Calculated properties

HSE06 ΔSCF on r²SCAN+rVV10 geometries run on non-crystalline HfO2 carrying 6.7 OH per nm² of surface, surface O atom (bonded to Hf, and to Si of the adsorbate; accepting an H bond from O; 0.1 Å above the adsorbate-free surface's top heavy atom) beside reacted Si(nPr)Cl3 (split into C3H7Cl2Si (on O) and Cl (on Hf)), surface coverage 0.84 nm⁻² (remark: its lab check passed, but had no case like this; one small patch, and a learned potential made the glass; other products may be lower) finished: O 1s core-level binding energy (CLBE, from the surface's pre-adsorption vacuum level, aligned to one measured peak) = 535.79 eV, O 1s CLS relative to the substrate component = 1.44 eV